Computed values

hexagonal Ga$_3$Nb$_4$ in P6/mmm | PET-OMAD-S (machine-learned potential) | volume: 16 Å³/atom
tetragonal MgGeP$_2$ in I$\bar{4}$2d, +3% isotropic strain within the (001) plane | LDA | electron effective mass: 0.36 m_e
Ni5Sn in R32, spins alternating (10-10) planes | HSE06 | computed band gap: 0.0 eV
rhombohedral Hg$_3$MgS$_4$ in R3m | r2SCAN | volume: 25 Å³/atom
MgCd2Sn2S5 in R-3m | SevenNet-l3i5 (machine-learned potential) | bulk modulus: 66 GPa
SnCu3O4 in Fmm2 | r2SCAN | magnetic moment: 0.1 μB/atom
tetragonal AuNi$_2$Mn$_2$ in P4/mbm | HISS | magnetic moment: 1.8 μB/atom
FeRu4In5 in P4/mmm, at 5 GPa | PBEsol | magnetic moment: 0.2 μB/atom
orthorhombic Al$_5$Ru$_2$Ti in Pmmm | LDA | volume: 14 Å³/atom
tetragonal NiFe$_2$Mn$_3$ in I4/mmm | SevenNet-l3i5 (machine-learned potential) | formation energy: 0.0 eV/atom
monoclinic CuCaO$_2$ in P2$_1$/m, under 2 GPa | r2SCAN | volume: 12 Å³/atom
Sr2AlNbO6 in Fm-3m, +2.25% biaxial strain in the (111) plane | BEEF-vdW (remark: doubtful: the result may have an error that comes from the set-up or the analysis) | hole mass (harmonic mean over directions): 1.287 m_e